## KNaBi₂O₆ (R3)
DFT-PBE results
mean electron mass: 0.42 electron masses

## NaBH₈O₇ (P1̄), -2% (001) biaxial strain
PBE+D3(BJ) results
remark: doubtful
mean electron mass: 2.60 electron masses

## BiScAl₂O₆ (I4̄2m), under an applied pressure of 16 GPa
GLLB-SC results
mean electron mass: 0.37 electron masses

## AlNbO₄ (P4̄m2)
DFT-PBE results
remark: doubtful
mean electron mass: 0.72 electron masses

## ordered Cs₀.₅K₀.₅F (R3̄m), in the CsAgF₂ lattice
DFT-PBE results
remark: doubtful
mean electron mass: 0.44 electron masses

## Sr2PbTiO6 (Fm-3m)
DFT (r2SCAN) results
mean electron mass: 0.37 electron masses

## CdI2-type MgI₂
vdW-DF2 results
remark: doubtful
mean electron mass: 0.53 electron masses

## LiNbO2 (P63/mmc), -3.6% uniaxial strain along [0001], other dimensions held
DFT-PBE results
mean electron mass: 1.56 electron masses

## ordered Si₂.₅Ge₀.₅N₄ (Cc), +2.25% [001]/[010] shear strain
DFT-PBEsol results
mean electron mass: 0.51 electron masses

## Sr₂HfZrO₆ (Pmm2)
DFT-PBEsol results
mean electron mass: 0.57 electron masses

## AuCuAl₂O₄ (P6̄m2)
DFT-PBE results
mean electron mass: 0.66 electron masses

## alpha-Si3N4 (P31c), +2.4% biaxial strain in the (0001) plane, other dimensions held
GFN1-xTB (tight binding) results
mean electron mass: 0.86 electron masses
experiment: Si3N4 (amorphous): electron mass 0.5 m_e (film, approximate value)

## BaSrHfTiO6 (P4/mmm)
DFT-PBEsol results
mean electron mass: 0.61 electron masses

## WMoS₂Se₂ (P3m1), +1% (0001) biaxial strain
optB88-vdW results
remark: doubtful: the k-points may have missed a band edge, or a crossing of bands
mean electron mass: 0.56 electron masses

## Ca₂PbZrO₆ (Fm3̄m)
DFT-PBE results
remark: doubtful
mean electron mass: 0.38 electron masses

## ZrPbS4 (P3m1)
DFT (LDA) results
remark: doubtful: the gap is so narrow that the bands may be inverted
mean electron mass: 0.59 electron masses